{"compound": "gas-phase electron-impact dissociative ionization W(CO)₃(PH₃) + e⁻ → CO⁺ + W(CO)₂(PH₃) + 2e⁻", "method": "CCSD(T)//ωB97X-D3(BJ)", "remark": "not checked against measurements", "thermochemical threshold at 0 K [eV]": 16.22}
{"compound": "clean wurtzite ZnO(101̄0)", "system": "C atom (in C2H5S; bonded to 2 H, C and S) of reacted EtSH (split into C2H5S (on Zn) and H (on O)), adsorbate coverage of 0.75 per nm²", "method": "r2SCAN on r2SCAN+rVV10 geometries", "remark": "other products may be lower", "Bader atomic charge q(C) in the electronic ground state [e]": -0.07, "net Bader charge of the core-ionized carbon atom, core-hole charge included [e]": -1.07, "Bader electron gain ΔN of the adsorbate in response to core ionization (overestimates the transferred charge)": 0.23}
{"compound": "short-circuited Mo(110)/ZrO₂(001)/Mo(110) capacitor with a polar Pca2_1 film", "system": "8 cation planes thick, bcc Mo strained to fit the film, abrupt single-domain model, polarization counted from cubic fluorite, with 1/2 O removed and 1/2 F added for each outermost cation at its top interface, polarized away from the top interface, at the interface that the polarization points away from", "method": "r2SCAN+rVV10", "remark": "not checked against measurements", "vertical distance between the outermost film cations and the electrode's surface plane [Å]": 2.87, "rumpling of the electrode's first atomic plane [Å]": 0.37, "Bader charge summed over the near half of the electrode, per interface area [e/nm²]": 1.44, "average Bader charge per F atom in the film's outermost F layer [e]": -0.79, "average Bader charge per O atom in the film's outermost O layer [e]": -1.26, "maximum height of the film's F atoms above its outermost cation plane [Å]": 1.26}
{"compound": "polar orthorhombic (Pca21) ZrO2 with Zn on 3.12% of the cation sites and Mo on 3.12% of the cation sites", "system": "stress-free, one quasi-random Zr30ZnMoO64 cell, uniform polarization reversal with oxygen crossing the cation planes, through Pbcm", "method": "r2SCAN+rVV10", "V_TS per cation [Å^3]": 32.93, "theoretical band gap E_g (at the transition state) [eV]": 2.07}
{"compound": "Ge(110) surface with all other sites capped by H", "system": "band of the Ge-H stretch of GeH bonded to three Ge (one mode per cell) beside the reacting site before the step SiH4(g) → SiH3* + H* (at two bonded surface atoms (bare Ge and bare Ge)), slab model with a cell area of 1.4 nm²", "method": "PBEsol", "harmonic frequency [cm⁻¹]": 1958}
{"compound": "amorphous indium-gallium oxide (1:1 In:Ga)", "system": "Ga atom (bonded to 4 O; 3.48 Å from the defect) at an O vacancy with one H 3.0 Å away (charge +1; as H on metal; the missing O was bonded to 2 In and 2 Ga; the metals nearest to the vacant site are In at 2.2 Å, Ga at 2.4 Å, Ga at 2.4 Å, In at 2.8 Å and Ga at 3.4 Å)", "method": "LAK on r2SCAN geometries", "remark": "such values missed their lab check; a learned potential made the glass", "C_Q (e²qQ/h) of ⁷¹Ga [MHz]": -14.5}
{"compound": "gaseous SiF3(NHMe)", "system": "name: trifluoro(methylamino)silane", "method": "binary-encounter-Bethe (BEB) theory on Hartree-Fock orbitals with an ωB97M-V threshold", "remark": "this method missed its lab check", "peak electron-impact TICS [Å²]": 9.40}
{"compound": "IrSi", "space_group": "Pnma", "system": "dissolved Pt, rich limits set by the pure elements or spontaneous vacancies, ignoring other compounds", "method": "optB86b-vdW on r2SCAN geometries", "remark": "not checked against measurements", "equilibrium activation energy for diffusion by the interstitial mechanism, relative to its most stable site (Ir-rich limit) [eV]": 3.63, "equilibrium activation energy for diffusion by the interstitial mechanism, relative to its most stable site (Si-rich limit) [eV]": 4.93}